{"formula": "orthorhombic ordered Sn0.25Ge0.25Si0.5O2", "sg": "Immm", "xc": "DFT (PBEsol)", "remark": "doubtful: two programs disagree under PBEsol", "νH": 0.262, "isotropic aggregate VP [km s⁻¹]": 8.826}
{"formula": "rock-salt HfN", "xc": "WC", "νH": 0.260, "isotropic aggregate VP [km s⁻¹]": 6.023, "transverse elastic wave velocity in the polycrystal [km s⁻¹]": 3.430, "ΘD (elastic) [K]": 503.1, "experiment": "Poisson's ratio = 0.25 (cubic), Debye temperature = 291 K (NaCl type, 298 K, diffraction, X-ray Debye-Waller factors)"}